Compound	Symmetry	Case	Functional	Remark	Result
Al1 Ga5 N6	P3m1	-2.4% biaxial strain in the (0001) plane	GFN1-xTB (tight binding)	-	ΔE vs. the undeformed cell 10.38 meV/atom; average in-plane stress (σ<sub>xx</sub> + σ<sub>yy</sub>)/2 (tensile > 0) -5.591 GPa
Ge2Si3	R-3m	+4.5% biaxial strain in the (11-20) plane, other dimensions held	Tersoff (force field)	-	ΔE vs. the undeformed cell 51.79 meV/atom; average in-plane stress (σ<sub>xx</sub> + σ<sub>yy</sub>)/2 (tensile > 0) 7.944 GPa
Ga4PAs3	I-42m	-4.5% biaxial strain in the (001) plane	PET-OMat-S (machine-learned potential)	-	ΔE vs. the undeformed cell 34.34 meV/atom; average in-plane stress (σ<sub>xx</sub> + σ<sub>yy</sub>)/2 (tensile > 0) -5.681 GPa
Bi1 Ge2 Sb3 Te8	-	freestanding sheet, +0.75% biaxial strain in its plane	DFT-PBE	-	ΔE vs. the undeformed cell 0.744 meV/atom; mean in-plane stress (σ<sub>xx</sub> + σ<sub>yy</sub>)/2 (negative in compression) 0.753 N/m
Al2 As1 Ga2 Sb3	R3m	+0.5% biaxial strain in the (11-20) plane	DFT-PBE	-	ΔE vs. the undeformed cell 0.429 meV/atom; average in-plane stress (σ<sub>xx</sub> + σ<sub>yy</sub>)/2 (tensile > 0) 0.533 GPa
B20 NiSi	P213	+2% uniaxial strain along [001]	PET-OMat-S (machine-learned potential)	-	ΔE vs. the undeformed cell 1.166 meV/atom; uniaxial stress σ (positive in tension) 1.489 GPa
Ca1 Pt5	P6/mmm	+2% biaxial strain in the (11-20) plane	PET-OMat-S (machine-learned potential)	-	ΔE vs. the undeformed cell 12.34 meV/atom; average in-plane stress (σ<sub>xx</sub> + σ<sub>yy</sub>)/2 (tensile > 0) 5.309 GPa
CoCuAl3	I4mm	-2% biaxial strain in the (001) plane	CHGNet 0.3.0 (machine-learned potential)	-	ΔE vs. the undeformed cell 2.945 meV/atom; average in-plane stress (σ<sub>xx</sub> + σ<sub>yy</sub>)/2 (tensile > 0) -1.917 GPa
Cu5 Ni2	R-3m	-2.4% biaxial strain in the (0001) plane	SevenNet-0 (machine-learned potential)	-	ΔE vs. the undeformed cell 11.61 meV/atom; average in-plane stress (σ<sub>xx</sub> + σ<sub>yy</sub>)/2 (tensile > 0) -7.464 GPa
C4 Si3 Sn1	Amm2	+4.5% uniaxial strain along [001]	PET-OMat-S (machine-learned potential)	-	ΔE vs. the undeformed cell 19.67 meV/atom; uniaxial stress σ (positive in tension) 12.16 GPa
As2 Se3	-	freestanding sheet, -1.6% uniaxial strain along a shortest lattice vector	DFT-PBEsol	-	ΔE vs. the undeformed cell 0.463 meV/atom; uniaxial membrane stress (negative in compression) -0.194 N/m
Ba1 O6 Sr1 Ti2	Fm-3m	-0.75% biaxial strain in the (001) plane	rigid-ion Morse (force field)	-	ΔE vs. the undeformed cell 1.030 meV/atom; average in-plane stress (σ<sub>xx</sub> + σ<sub>yy</sub>)/2 (tensile > 0) -1.786 GPa
Mo1 S3 Se1 W1	P3m1	-1.2% uniaxial strain along [0001]	PET-OMat-S+D3(BJ) (machine-learned potential)	-	ΔE vs. the undeformed cell 0.486 meV/atom; uniaxial stress σ (positive in tension) -0.762 GPa
O8 Si3 Ti1	R3m	+3.38% shear strain between [0001] and [1-100]	DFT (LDA)	-	ΔE vs. the undeformed cell 1.866 meV/atom; shear stress component 0.953 GPa
Ba2PbSnO6	P4/mmm	+0.75% uniaxial strain along [100]	MACE-MPA-0 (machine-learned potential)	-	ΔE vs. the undeformed cell 0.441 meV/atom; uniaxial stress σ (positive in tension) 1.209 GPa
Cd1 S1 Se1 Zn1	P3m1	+1% biaxial strain in the (0001) plane	Stillinger-Weber (force field)	-	ΔE vs. the undeformed cell 2.025 meV/atom; average in-plane stress (σ<sub>xx</sub> + σ<sub>yy</sub>)/2 (tensile > 0) 1.364 GPa
Ga2 In2 Se1 Te3	Fmm2	-2.25% biaxial strain in the (001) plane	PET-OMAD-S+D3(BJ) (machine-learned potential)	-	ΔE vs. the undeformed cell 7.466 meV/atom; average in-plane stress (σ<sub>xx</sub> + σ<sub>yy</sub>)/2 (tensile > 0) -2.144 GPa
NbW3Se4Te4	Pm	+3% shear strain between [010] and [100]	PBE+D3(BJ)	-	ΔE vs. the undeformed cell 3.893 meV/atom; shear stress component 1.863 GPa
Ba1 O6 Pb1 Zr2	P4/mmm	-2% uniaxial strain along [100]	DFT-PBEsol	-	ΔE vs. the undeformed cell 5.649 meV/atom; uniaxial stress σ (positive in tension) -6.166 GPa
Bi2 Ge1 Te4	-	freestanding sheet, -1% biaxial strain in its plane	MACE-MPA-0 (machine-learned potential)	-	ΔE vs. the undeformed cell 1.307 meV/atom; mean in-plane stress (σ<sub>xx</sub> + σ<sub>yy</sub>)/2 (negative in compression) -0.901 N/m
Ge1 O4 Si1	I4<sub>1</sub>md	+1% uniaxial strain along [110], other dimensions held	MACE-MPA-0 (machine-learned potential)	-	ΔE vs. the undeformed cell 0.910 meV/atom; uniaxial stress σ (positive in tension) 3.254 GPa
MgPbBi2	P4/mmm	-1.2% biaxial strain in the (001) plane	DFT-PBEsol	doubtful	ΔE vs. the undeformed cell 1.798 meV/atom
Ge1 Si1 Sn2	Pmm2	+0.5% uniaxial strain along [001]	MACE-MPA-0 (machine-learned potential)	-	ΔE vs. the undeformed cell 0.083 meV/atom; uniaxial stress σ (positive in tension) 0.183 GPa
Ge1 Mg2 O6 Ti1	R3	+1% biaxial strain in the (0001) plane	rigid-ion Morse (force field)	-	ΔE vs. the undeformed cell 2.725 meV/atom; average in-plane stress (σ<sub>xx</sub> + σ<sub>yy</sub>)/2 (tensile > 0) 4.210 GPa
sapphire (Al<sub>2</sub>O<sub>3</sub>)	-	-1.2% biaxial strain in the (0001) plane	SevenNet-0 (machine-learned potential)	-	ΔE vs. the undeformed cell 4.294 meV/atom; average in-plane stress (σ<sub>xx</sub> + σ<sub>yy</sub>)/2 (tensile > 0) -6.659 GPa
Pt4CuAl10	I4/mmm	-2.4% uniaxial strain along [110]	EAM (force field)	-	ΔE vs. the undeformed cell 1.402 meV/atom; uniaxial stress σ (positive in tension) -1.165 GPa
Mo1 Ti1	Cmmm	+2.25% shear strain between [100] and [010]	PET-OMAD-S (machine-learned potential)	-	ΔE vs. the undeformed cell 0.768 meV/atom; shear stress component 0.737 GPa
Hf3ZrO8	P-4m2	+3% biaxial strain in the (100) plane	SevenNet-0 (machine-learned potential)	-	ΔE vs. the undeformed cell 11.89 meV/atom; average in-plane stress (σ<sub>xx</sub> + σ<sub>yy</sub>)/2 (tensile > 0) 4.884 GPa
Mo1 Se2	-	freestanding sheet, +2.4% uniaxial strain in its plane, at right angles to a shortest lattice vector	PET-OMat-S (machine-learned potential)	-	ΔE vs. the undeformed cell 4.836 meV/atom; uniaxial membrane stress (negative in compression) 2.057 N/m
Cd1 Hg1 Se4 Zn2	P3m1	-1% biaxial strain in the (11-20) plane	DFT-PBE	-	ΔE vs. the undeformed cell 1.484 meV/atom; average in-plane stress (σ<sub>xx</sub> + σ<sub>yy</sub>)/2 (tensile > 0) -0.801 GPa
B1 N1	-	freestanding sheet, +2.4% biaxial strain in its plane	DFT-PBEsol	-	ΔE vs. the undeformed cell 31.67 meV/atom; mean in-plane stress (σ<sub>xx</sub> + σ<sub>yy</sub>)/2 (negative in compression) 7.745 N/m
wolframite-type ScTaO4	P2/c	-1.5% uniaxial strain along [001]	SevenNet-l3i5 (machine-learned potential)	-	ΔE vs. the undeformed cell 1.682 meV/atom; uniaxial stress σ (positive in tension) -2.971 GPa